Computed values

With DFT (PBEsol), we obtain for a neutral Li interstitial in Ca₄BiTe₂I (I4/mmm) (vs. pure elements, 32 atoms/cell) (remark: doubtful) an E_f of 0.41 eV. With DFT (r2SCAN), we obtain for a neutral K-on-Cs antisite in Cs2KIrH6 (Fm-3m) (40-atom cell, from the pure elements) an E_f of 0.01 eV. With DFT-LDA, we obtain for a neutral S vacancy (site 3 of 5) in Ga8Se3S5 (P3m1) (48-atom cell, from the pure elements) (remark: doubtful: it includes the strain energy of another functional's geometry) an E_f of 3.39 eV. Calculations on the neutral Be vacancy (14-fold site) in Be₁₂Nb (I4/mmm) (supercell size: 52 atoms, chemical potential limit: Nb-rich) with vdW-DF3-opt2 (remark: doubtful: it includes the strain energy of another functional's geometry) yield an E_f of 1.47 eV. Calculations on the neutral Au vacancy in PdAu (C2/m) (supercell size: 36 atoms, chemical potential limit: Pd-rich) with r2SCAN+D3(BJ)-ATM (remark: doubtful: it includes the strain energy of another functional's geometry) yield an E_f of 1.28 eV. With PET-OMat-S (machine-learned potential), we obtain for a neutral Ge-on-Co antisite (site 3 of 5) in FeCo₁₄Ge (P4/mmm) (vs. pure elements, 32 atoms/cell) an E_f of -0.42 eV. Calculations on the neutral Nb vacancy (next to 12 Co, 1 Mo and 3 Nb) in Nb₃MoCo₈ (P3m1) (vs. pure elements, 36 atoms/cell) with SOGGA (remark: doubtful: it includes the strain energy of another functional's geometry) yield an E_f of 3.80 eV. With DFT (r2SCAN), we obtain for the neutral Al vacancy in In₃AlSb₄ (C2) (vs. pure elements, 48 atoms/cell) (remark: doubtful) an E_f of 2.68 eV. Calculations on the neutral O vacancy in Pd₆BiO₈ (Fm3̄m) (vs. pure elements, 30 atoms/cell) with DFT (r2SCAN) yield an E_f of 3.02 eV. With PET-OMAD-S (machine-learned potential), we obtain for a neutral Cd-on-Zn antisite (site 1 of 2) in CdHgZnS₃ (Pmm2) (vs. pure elements, 24 atoms/cell) an E_f of 0.44 eV. Calculations on a neutral H interstitial in Ca₂Rh₃As (R3̄m) (vs. pure elements, 24 atoms/cell) with SOGGA (remark: doubtful: it includes the strain energy of another functional's geometry) yield an E_f of -0.38 eV. Calculations on a neutral C interstitial in Pd₁₃Cu₃ (Amm2) (supercell size: 32 atoms, chemical potential limit: Pd-rich) with DFT (r2SCAN) yield an E_f of 0.43 eV. Calculations on the neutral Se vacancy in Ta₂InSe₂S₂ (Cm) (vs. pure elements, 35 atoms/cell) with hybrid DFT (HSE06) (remark: doubtful: it includes the strain energy of another functional's geometry) yield an E_f of 3.44 eV. Calculations on the neutral Ca vacancy in CaPtN (P4₂/mmc) (vs. pure elements, 24 atoms/cell) with hybrid DFT (HSE06) (remark: doubtful: it includes the strain energy of another functional's geometry) yield an E_f of 3.83 eV. Calculations on a neutral Mn-on-Te antisite in CuMnTe₂ (P4̄m2) (vs. pure elements, 32 atoms/cell) with optPBE-vdW (remark: doubtful: it includes the strain energy of another functional's geometry) yield an E_f of 2.43 eV. With DFT (PBEsol), we obtain for the neutral Nb vacancy in Nb₃Mo₁₃ (Pm3̄m) (supercell size: 32 atoms, chemical potential limit: Mo-rich) an E_f of 3.68 eV.